Ca7NbSi2N9 [P2_1/m, #11] | r2SCAN | shear modulus of elasticity: 67 GPa | E-modulus: 166 GPa
CuHg12Cd11O24 [C2/m, #12] | r2SCAN | shear modulus of elasticity: 19 GPa | E-modulus: 51 GPa
Ge2V2O7 [C2/c, #15] | r2SCAN+U | shear modulus of elasticity: 44 GPa | E-modulus: 116 GPa
Li2MgF4 [P4122] | r2SCAN | shear modulus of elasticity: 35 GPa | E-modulus: 88 GPa
ZrTaSb [I4/mmm, #139] | r2SCAN | shear modulus of elasticity: 47 GPa | E-modulus: 128 GPa
Y3C4 [P4/mnc, #128] | r2SCAN | shear modulus of elasticity: 75 GPa | E-modulus: 187 GPa
CaReB4 [Pbam] | r2SCAN | shear modulus of elasticity: 193 GPa | E-modulus: 443 GPa
MnV15Si8O56 [R3, #146] | r2SCAN | shear modulus of elasticity: 50 GPa | E-modulus: 122 GPa
Zr7NbC8 [Fm-3m] | r2SCAN | shear modulus of elasticity: 182 GPa | E-modulus: 437 GPa
BaSrHfSnO6 [F-43m, #216] | r2SCAN | shear modulus of elasticity: 103 GPa | E-modulus: 257 GPa
Ta5Ni4P4 [I4/m, #87] | r2SCAN | shear modulus of elasticity: 124 GPa | E-modulus: 317 GPa
C49 HfSi2 [Cmcm] | r2SCAN+rVV10 | shear modulus of elasticity: 105 GPa | E-modulus: 251 GPa
Zr2Cu [I4/mmm] | r2SCAN | shear modulus of elasticity: 48 GPa | E-modulus: 127 GPa
LiZrCu4 [F-43m] | r2SCAN | shear modulus of elasticity: 53 GPa | E-modulus: 140 GPa
stillwellite-type LaSiBO5 [P3_1, #144] | r2SCAN | shear modulus of elasticity: 68 GPa | E-modulus: 178 GPa
Ni8Sn7V(BO3)16 [R-3, #148] | r2SCAN+U | shear modulus of elasticity: 92 GPa | E-modulus: 235 GPa